Computed values

1. amorphous Si61B25Zr14 oxynitride with 27% N: r2SCAN with HSE06's shift (remark: a learned potential made the glass) computed Tauc band gap 4.42 eV, optical constant n at 633 nm 1.716
2. amorphous Sb30Ge29Te22Se19: r2SCAN+rVV10 (remark: a learned potential made the glass) gravimetric density 5.515 g/cm³, Young's modulus 29.7 GPa, average coordination number 2.95, average bond length 2.683 Å, formation energy per atom (E_form) 0.00561 eV/atom
3. Y–Ti–Hf–Si–O glass (13.1 at.% Y, 11 at.% Ti, 6.7 at.% Hf, 4.6 at.% Si and 64.5 at.% O): r2SCAN+rVV10 (remark: a learned potential made the glass) gravimetric density 5.287 g/cm³, Young's modulus 119 GPa, mean number of nearest neighbours around a cation 5.91, average bond length 2.102 Å, formation energy per atom (E_form) -3.57 eV/atom
4. amorphous Fe79B12Ta9: r2SCAN (remark: a learned potential made the glass) gravimetric density 8.770 g/cm³, average coordination number 12.4, average bond length 2.558 Å, formation energy per atom (E_form) 0.0761 eV/atom
5. Si–Mg–Al–B–O glass (19.3 at.% Si, 8.7 at.% Mg, 8 at.% Al, 1.9 at.% B and 62.1 at.% O): r2SCAN+rVV10 (remark: a learned potential made the glass) gravimetric density 2.588 g/cm³, Young's modulus 87.1 GPa, mean number of nearest neighbours around a cation 4.18, average bond length 1.755 Å, formation energy per atom (E_form) -3.00 eV/atom
6. amorphous La49Si23Zr16Sc12 oxide: r2SCAN with HSE06's shift (remark: a learned potential made the glass) computed Tauc band gap 5.49 eV, optical constant n at 633 nm 1.967
7. Si–Al–O–N glass (27.1 at.% Si, 10.5 at.% Al, 47.4 at.% O and 15 at.% N): r2SCAN with HSE06's shift (remark: a learned potential made the glass) computed Tauc band gap 5.70 eV, optical constant n at 633 nm 1.654
8. GeTe glass (atomic ratio Ge:Te = 23:77): r2SCAN+rVV10 (remark: a learned potential made the glass) gravimetric density 5.397 g/cm³, Young's modulus 19.4 GPa, average coordination number 2.58, formation energy per atom (E_form) 0.0761 eV/atom
9. Zr–Y–O–N glass (24.6 at.% Zr, 13.9 at.% Y, 44.3 at.% O and 17.2 at.% N): r2SCAN (remark: a learned potential made the glass) static relative permittivity εr 22.4
10. Zn–In–W–O glass (23.7 at.% Zn, 12.4 at.% In, 5.4 at.% W and 58.5 at.% O): r2SCAN+rVV10 (remark: a learned potential made the glass) gravimetric density 6.324 g/cm³, Young's modulus 80.6 GPa, mean number of nearest neighbours around a cation 4.78, average bond length 2.028 Å, formation energy per atom (E_form) -1.77 eV/atom
11. GeSiPTe glass (atomic ratio Ge:Si:P:Te = 32:10:14:44): r2SCAN with HSE06's shift (remark: a learned potential made the glass; this method failed a lab check: Tauc gap, between like materials) computed Tauc band gap 0.589 eV
12. Si–Zr–Ti–O glass (11.3 at.% Si, 11.3 at.% Zr, 10.7 at.% Ti and 66.7 at.% O): r2SCAN+rVV10 (remark: a learned potential made the glass) gravimetric density 3.777 g/cm³, Young's modulus 88.9 GPa, mean number of nearest neighbours around a cation 5.14, average bond length 1.919 Å, formation energy per atom (E_form) -3.27 eV/atom
13. BN:H glass (59 at.% B, 33 at.% N and 8 at.% H, density 2.444 g/cm³): r2SCAN+rVV10 (remark: a learned potential made the glass) Young's modulus 286 GPa, average coordination number 3.85, average bond length 1.590 Å, formation energy per atom (E_form) -0.529 eV/atom, hydrostatic pressure P 3.8 GPa
14. glassy As0.46Se0.29S0.2Te0.05: r2SCAN with HSE06's shift (remark: a learned potential made the glass; this method failed a lab check: Tauc gap, between like materials) computed Tauc band gap 1.45 eV
15. La–Al–Si–O glass (29.7 at.% La, 4.7 at.% Al, 4.7 at.% Si and 60.9 at.% O): r2SCAN (remark: a learned potential made the glass) static relative permittivity εr 21.0
16. amorphous La44Al33Zr16Hf7 oxide: r2SCAN (remark: a learned potential made the glass) static relative permittivity εr 20.2
17. amorphous Hf84Al9Ta7 oxide: r2SCAN (remark: a learned potential made the glass) static relative permittivity εr 19.0
18. GeTeSeS glass (atomic ratio Ge:Te:Se:S = 29:37:28:6): r2SCAN with HSE06's shift (remark: a learned potential made the glass) optical constant n at 1550 nm 3.365
19. amorphous Si50B25Ti25 oxide: r2SCAN (remark: a learned potential made the glass) static relative permittivity εr 5.46
20. amorphous Sb19Ge12Se41Te28: r2SCAN (remark: a learned potential made the glass) static relative permittivity εr 20.4
21. Si:H glass (63 at.% Si and 37 at.% H, density 2.088 g/cm³): r2SCAN (remark: a learned potential made the glass) static relative permittivity εr 11.5
22. In–Zn–Sn–Zr–O glass (16.5 at.% In, 9.8 at.% Zn, 7.9 at.% Sn, 5.1 at.% Zr and 60.6 at.% O): r2SCAN+rVV10 (remark: a learned potential made the glass) gravimetric density 6.309 g/cm³, Young's modulus 112 GPa, mean number of nearest neighbours around a cation 5.48, average bond length 2.102 Å, formation energy per atom (E_form) -2.01 eV/atom
23. Si–Ta–O–N glass (22.4 at.% Si, 12.6 at.% Ta, 42.9 at.% O and 22.1 at.% N): HSE06 (remark: a learned potential made the glass) computed energy gap including band tails 3.23 eV
24. Hf–Al–Ta–O glass (17.7 at.% Hf, 12.9 at.% Al, 4.2 at.% Ta and 65.2 at.% O): r2SCAN+rVV10 (remark: a learned potential made the glass) gravimetric density 7.449 g/cm³, Young's modulus 147 GPa, mean number of nearest neighbours around a cation 5.78, average bond length 2.005 Å, formation energy per atom (E_form) -3.46 eV/atom